First-principles data

Q: What does r²SCAN give for a Zn atom (bonded to 5 O; to 4 O without the defect; 3.37 Å from the defect) at interstitial H (charge -1; as a hydroxyl; nearest metals Ga at 2.5 Å, In at 2.7 Å, In at 2.9 Å, In at 2.9 Å and In at 2.9 Å) in amorphous 10:1:1 indium-gallium-zinc oxide (remark: not checked against measurements; a learned potential made the glass; metals trap two of the electrons, and in HSE06 such forms are almost never as stable as charge +1; without the cell's charged background, about 0.2 eV higher per unit of positive charge; with the core hole its sign may differ)?
A: The initial-state Zn 1s binding-energy shift (relative to its element's mean in the defect-free film) is -0.70 eV and the initial-state Zn 1s binding-energy shift (relative to the same atom without the defect) is -0.27 eV.

Task: estimate the LC-ωPBE-D3(BJ)/SMD//B3LYP-D4 result for the aqueous oxidation of the Ge-Si bond of GeH2F-SiH3 (a cluster model of SiGe) by HO2⁻ (3 further explicit waters, etchant at 1 mol/L, multistep oxidation) (remark: this method missed its lab check; the vibrations don't confirm a saddle).
Answer: Gibbs energy of the second transition state relative to the separated reactants (Si-O forms and Ge-O breaks, 25 °C) 21.1 kJ/mol

Q: What does r²SCAN give for an O atom (bonded to 3 Ga; 2.84 Å from the defect) at interstitial H (charge -1; as H on metal; nearest metals Ga at 1.5 Å, Ga at 2.6 Å, Ga at 3.4 Å, Ga at 3.4 Å and Ga at 3.5 Å) in amorphous Ga2O3 (remark: not checked against measurements; a learned potential made the glass; usually not the lowest form at this charge; without the cell's charged background, about 0.2 eV higher per unit of positive charge; with the core hole its sign may differ)?
A: The initial-state O 1s binding-energy shift (relative to its element's mean in the defect-free film) is -0.72 eV and the initial-state O 1s binding-energy shift (relative to the same atom without the defect) is -0.33 eV.

Task: estimate the r²SCAN result for a Zn atom (neighbours O at 1.99, 1.99 and 2.02 Å; H at 1.66 Å; nearest metal Zn at 2.66 Å; 1.66 Å from the defect) at an O vacancy holding one H (charge -1; as H on metal; the missing O was bonded to 2 Ga and 1 Zn; nearest metals Ga at 1.5 Å, Ga at 1.7 Å, Zn at 2.1 Å, Zn at 3.2 Å and Zn at 3.4 Å) in amorphous In-Ga-Zn oxide (In:Ga:Zn = 1:1:2) (remark: not checked against measurements; a learned potential made the glass; metals trap two of the electrons, and in HSE06 such forms are almost never as stable as charge +1; without the cell's charged background, about 0.2 eV higher per unit of positive charge; with the core hole its sign may differ).
Answer: initial-state Zn 1s binding-energy shift (relative to its element's mean in the defect-free film) 0.46 eV and initial-state Zn 1s binding-energy shift (relative to the same atom without the defect) 0.41 eV

Task: estimate the RPBE at r²SCAN's lattice result for the N_O-Ga_Al complex in corundum (Al2O3) (C1 geometry, q = +2).
Answer: bond length N-O (at the defect) 1.498 Å

Task: estimate the r²SCAN+rVV10 result for one He atom in a-Hf2Si2O5N2 (at one cell's bottleneck, in a ring of 2 Hf, 6 Si, 1 N and 7 O atoms, centred 1.97 Å from the nearest atom of the undisturbed glass, closest contact He to O 2.19 Å) (remark: not checked against measurements; a learned potential made the glass).
Answer: barrier to permeation (highest point of the easiest path through the glass, relative to the free gas) 0.60 eV, barrier to diffusion (highest point of the easiest path through the glass, relative to the lowest site) 0.63 eV and zero-point correction to the barrier to permeation 0.06 eV

Task: estimate the r²SCAN+rVV10//rev-vdW-DF2 result for the reaction AlH2(Me-amd)* → AlH(Me-amd)* + H* on Al/Sc-terminated Al3Sc(111) (Me-amd: N,N'-dimethylacetamidinate) (remark: the same calculation in rev-vdW-DF2 missed its lab check; no saddle, as the path falls straight to the products; the top lies below the separated reactants or products).
Answer: energy of the proposed path's top above the adsorbed reactant -0.07 eV

Q: What does PBEsol on rescaled r²SCAN geometries give for I_i in C1 Ti1 [Fm-3m, #225] (I_C plus the kicked-out C atom, p_HI = p_H2 = 1 bar, competing compounds not considered) (remark: not checked against measurements; the small cell strains the interstitial, raising its energy)?
A: The log10 of the solubility in I atoms per host atom (100 °C) is -128.0, the log10 of the solubility in I atoms per host atom (400 °C) is -73.1 and the log10 of the solubility in I atoms per host atom (800 °C) is -47.6.